Computed values

Task: estimate the PBEsol ΔSCF on r2SCAN+rVV10 geometries result for a Cl atom (bonded to Ta, and to 2 Hf of the surface) of intact adsorbed TaCl5 on bare monoclinic HfO2(001) (coverage 0.95 per nm²) (remark: its lab check passed, but had no case like this; the surface is metastable, as it has a lower form; at best metastable, as a reacted form is lower).
Answer: Cl 2p3/2 BE (vs. E_vac of the adsorbate-free surface, one-point calibration to experiment) 205.07 eV

Task: estimate the PBEsol ΔSCF on r2SCAN+rVV10 geometries result for a Cl atom (bonded to Ti of the surface; one of 2 alike) of reacted MoOCl4 (split into Cl2Mo (on Si and Ti), O (on Si and Ti) and 2 × Cl (on Ti)) on clean (001) face of TiSi2 in the C54 structure (coverage 0.64 per nm²) (remark: its lab check passed, but had no case like this; the thin slab distorts; the surface is metastable, as it has a lower form; other products may be lower).
Answer: BE(Cl 2p3/2) relative to the Fermi edge with single-line experimental calibration 198.00 eV